r2SCAN meta-GGA run on interstitial O2 in low-density a-InGaZnO4 (4.75 g/cm³), charge -1, as a superoxide ion, with O bonded to Zn at 2.10 Å, and O bonded to Zn at 1.96 Å (remark: a learned potential made the glass; in a larger cell the conduction band may take its electrons) finished: O-O bond length = 1.324 Å, highest harmonic wavenumber of the defect's atoms, with the host held = 1192 cm-1, mean Bader charge of that O = -0.35 e